According to r2SCAN+SOC, Cu3ZnGa2 (P4/mmm) (remark: doubtful: it includes the strain energy of another functional's geometry) has a formation energy of -0.04 eV/atom.
At the optB88-vdW level, SnGe (Imm2, no. 44) (remark: doubtful: it includes the strain energy of another functional's geometry) shows a formation energy of 0.04 eV/atom.
At the r2SCAN+rVV10 level, TaRu2Ag (I-4m2, no. 119) shows a formation energy of 0.17 eV/atom.
According to rVV10, ZrHf2S2Se4 (C2/m, no. 12) has a formation energy of -1.43 eV/atom.
According to LDA, Mg2Cd2ZnTe5 (I-4m2, no. 119) has a formation energy of -0.53 eV/atom.
At the r²SCAN level, Cs2YSbTe4 (P2/m) shows a formation energy of -1.14 eV/atom.
At the r²SCAN level, Ag2InGaTeSe3 (P1) shows a formation energy of -0.49 eV/atom.
According to r2SCAN+SOC, ZrNbBi (I4/mmm, no. 139) has a formation energy of -0.24 eV/atom.
At the SG4 level, Sc4Mo2AsTe (Cmmm, no. 65) shows a formation energy of 0.16 eV/atom.
At the LDA level, TaNb2Ru (F-43m) shows a formation energy of -0.24 eV/atom.
At the r²SCAN level, RbTlI2O6 (Pm, no. 6) shows a formation energy of -0.83 eV/atom.
According to r2SCAN+D3(BJ), Ge2Te2SSe (Cm, no. 8) has a formation energy of -0.15 eV/atom.
According to PBEsol, Cs3RbPd2Te2Se2 (P1, no. 1) has a formation energy of -0.85 eV/atom.
At the mBEEF level, LaLuCN2O2 (P3m1, no. 156) shows a formation energy of -2.33 eV/atom.
According to r²SCAN, SrPtPdGa2 (I-4m2) has a formation energy of -0.82 eV/atom.
According to r²SCAN, Zn2InAl2 (I4/mmm) has a formation energy of 0.07 eV/atom.